P4 Sr3 in Fdd2, no. 43 by r2SCAN → computed band gap 1.10 eV
α-Ga₄GeO₈ in C2/m, no. 12 by PBE → computed band gap 1.83 eV
WHfIr2O8 in Pmmm by PBE → computed band gap 0.00 eV
Ge8S2Se5Te in Pm by LDA → computed band gap 0.60 eV
Ge1 O4 Te1 in Cmmm, no. 65 by HSE06@PBE → computed band gap 1.32 eV
C4 Hf1 Mo1 Ti2 in C2/m, no. 12, +1.2% strain applied along the [010] axis by rSCAN → computed band gap 0.00 eV
Ba2 O6 Sn1 Ti1 in Pmm2, no. 25 by LAK → computed band gap 2.79 eV
NaCl-type BaO by HSE06@PBE → computed band gap 3.50 eV [experiment: band gap = 3.9 eV]
ordered In₀.₅Ga₀.₅Se in P3m1, no. 156 by HSE06@PBE → computed band gap 1.18 eV
beta-GeBr₄, ε_biax = +4.5% in the (001) plane, all other strains zero by HSE06@PBE → computed band gap 4.20 eV
27R-SiC by PBE → computed band gap 2.03 eV [experiment: SiC (4H, P63mc): band gap = 3.26 eV (below 5 K)]
PdCuSnBi in P3m1 by PBEsol → computed band gap 0.00 eV
Ga2AuBi3 in P6/mmm by PBE → computed band gap 0.00 eV
TaNbCN in P3m1, +1.2% biaxial strain in the (0001) plane by optB88-vdW → computed band gap 0.00 eV
ordered In₀.₅Al₀.₅O in P6₃/mmc, no. 194 by HSE06 → computed band gap 0.00 eV
shandite-type Co₃InSnS₂, [11-20]–[0001] shear strain: +2.25% by HSE06 (remark: doubtful: the step to a band edge, which was taken from another method's bands, may not hold here) → computed band gap 0.83 eV